Computed values

Calculations on ZrVAl2 (I4/mmm) with r2SCAN (remark: without LO-TO splitting) yield a highest zone-center phonon frequency of 323 cm⁻¹.
With r2SCAN, we obtain for rhombohedral GaLa4Mg3 (#166) a lowest optical phonon at the zone centre (negative if imaginary) of 60.97 cm⁻¹.
Calculations on monoclinic F6H3In2Tl (#12) with r2SCAN (remark: doubtful: the cell and its end members may not have kept one structure) yield an energy of mixing from TlHF2 and InHF2 in the R-3m structure of -0.129 meV/atom.
With HSE06, we obtain for hexagonal Sn2Te (#194) a density of states within about 0.2 eV of the Fermi level of 0.275 states/eV per atom.
Calculations on cubic AlAuZr (#216) with WC yield a mean electron effective mass of 0.31 electron masses.
With HSE06, we obtain for orthorhombic CdPb4Te5 (#71) a calculated band gap of 0.52 eV.
Calculations on rhombohedral BiGeSbSe4 (#160) with r2SCAN yield a calculated band gap of 0.32 eV.
Calculations on orthorhombic GeSi4 (#74) with r2SCAN yield a transverse speed of sound in a polycrystal of 4.728 km/s and an elastic Debye temperature of 567.5 K.